First-principles data

At the r2SCAN with HSE06 band edges level, F at an interstitial site in tetragonal ZrO₂ shows a transition level (+1/-1) above E_v of 1.96 eV and a transition level (+1/-1) below E_c of 3.75 eV.
According to r2SCAN meta-GGA, the (100) surface of HoCoGa in Pnma (ending in Ho over Co) has a WF of 2.6 eV.
According to r2SCAN meta-GGA, the (110) surface plane of alpha-CoSn₃ (Sn termination above Sn and Co) has a WF of 4.3 eV.
At the HSE06 hybrid DFT level, Y on Ba's site in Ba3Y2O6 in I4/mmm (site 2a at 0 0 0) (remark: further charges may be stable) shows a donor level (+1/0) above E_v of 3.95 eV and a donor level (+1/0) below E_c of 0.04 eV.
According to HSE06 hybrid DFT, Zn diffusing interstitially in orthorhombic Si₂N₂O in Cmc2₁, No. 36 (charge state 0) has a migration energy along [0 0 1] of 0.48 eV.
At the DD-RSH-CAM level, a Li substitutional on Sr in Sr₃Ga₃SbSi₂O₁₄ in P321, No. 150 (remark: further charges may be stable) shows an acceptor level (0/-1) above E_v of 2.85 eV and an acceptor level (0/-1) below E_c of 4.74 eV.
At the HSE06 hybrid DFT level, Ca on Al's site next to Ge on Al's site in wurtzite AlN in P63mc shows a total magnetization for charge state q = +2 of 2 μ_B, a total magnetization for charge state q = +1 of 1 μ_B, a total magnetization for charge state q = 0 of 0 μ_B and a total magnetization for charge state q = -2 of 0 μ_B.
At the r2SCAN+U+rVV10 level, the (112̄0) surface plane of CsMnI₃ in P6₃/mmc, No. 194 (half a plane of CsMnI termination above 2 I) shows a computed band gap at the surface of 3.11 eV.